Simulation summary

orthorhombic Ba3Al2N4 (space group Pnna, orthorhombic) / HSE06 / volume per atom 18 Å^3/atom
monoclinic Sc4Ir2In5 (space group P2/m, monoclinic) / r2SCAN, intrinsic part, bands filled at 300 K / σSH (r2SCAN, spin ∥ spin current) 322 ħ/e S/cm / r2SCAN SHC 35 ħ/e S/cm
cubic GeTe (space group Fm-3m) / r2SCAN / formation energy per atom 0.0 eV/atom; vs experiment: GeTe (R3m): formation enthalpy = -33.5 kJ/mol
orthorhombic VMnGa5 (space group Cmmm, orthorhombic) / PBEsol, Reuss's bound at 300 K / bulk modulus in the Reuss approximation at 300 K calculated with the PBEsol functional 112.4 GPa
orthorhombic RbTlTe (space group Pnma, orthorhombic) / r2SCAN+U / volume per atom 41 Å^3/atom
hexagonal YHfCoAs2 (space group P63mc, hexagonal) / r2SCAN / phononic thermal conductivity κph parallel to the crystallographic a axis at 300 K from the BTE at the r2SCAN level 9.16 W/(m·K) / κL along b at 300 K (r2SCAN, phonon BTE) 9.16 W/(m·K) / κL along c at 300 K (r2SCAN-BTE) 5.90 W/(m·K) / phonon MFP at 50% of cumulative κL at 300 K from the Boltzmann transport equation with r2SCAN 31.8 nm / r2SCAN-BTE orientationally averaged lattice thermal conductivity at 300 K in the isotopically pure limit 8.11 W/(m·K) / 4ph scattering rate Γ_4ph normalised by the total rate for heat-carrying modes at 300 K (BTE with r2SCAN force constants) 3.1 %
tetragonal KLiS (space group P4/nmm, tetragonal) / r2SCAN+rVV10 / formation energy per atom -1.4 eV/atom
triclinic YMo2Fe5Co5 (space group P-1, triclinic) / r2SCAN / maximum local magnetic moment 2.95 Bohr magnetons / saturation magnetisation μ_0M_s 1.35 T / magnitude of the spin polarisation of the Fermi-level density of states 22 % / min(E_non-FM) − EFM 47 meV per magnetic atom
orthorhombic CdGaSbS (space group Pmn21, orthorhombic) / r2SCAN / formation energy per atom -0.5 eV/atom
rhombohedral Hf2Te3(10-11) slab (space group R-3, rhombohedral) / r2SCAN / surface energy σ 0.6 J/m²
Cs2Mg3SnP4 (space group Cm) / r2SCAN / computed band-gap energy 0.4 eV
tetragonal Sc5SbTe4(001) slab (space group I4/m, tetragonal) / r2SCAN+rVV10 / surface energy σ 0.6 J/m²
orthorhombic MgInON (space group Pca21, orthorhombic) / HSE06 / volume per atom 14 Å^3/atom
tetragonal AgCuAl2Se4 (space group I-42m, tetragonal) / HSE06 / computed smallest valence-to-conduction band separation at the same k-point 1.75 eV
monoclinic Al2Ge2O7(11-2) slab (space group C2/c, monoclinic) / r2SCAN / surface energy σ 1.4 J/m²
trigonal ordered HgSe0.25S0.75(10-12) slab (space group P3221, trigonal) / r2SCAN+rVV10 (remark: perhaps lowered by a distortion) / surface energy σ 0.6 J/m²